Calculated properties

formula, symmetry, system, functional, remark, classical capture barrier from the configuration-coordinate curves (electron capture at charge +5) [eV]
bixbyite In2O3, Ia-3, "Te on O's site, net spin 1 μB at charge +5 and 0 μB at charge +4", HISS, "one charge is never the lowest (negative U); it has rearranged away from the named sites; an unsure charge correction; from an extrapolated curve; such barriers missed their lab check, and real ones can be far lower", 0.58